Computed values

At the HSE06 ΔSCF on r2SCAN+rVV10 geometries level, a C atom (in C2H5Zn; bonded to 2 H, C and Zn) of the adsorbed product of the step Ge-H* + ZnEt2 → Ge-ZnEt* + C2H6 on Ge(100)-(2×1), with one H on each dimer atom (coverage 0.78 per nm²) (remark: not checked against measurements; the product may have lower forms) shows a ΔE$_{B}$(C 1s) vs. C bonded to 2 H, C and Zn in the free ZnEt2 molecule of -1.07 eV.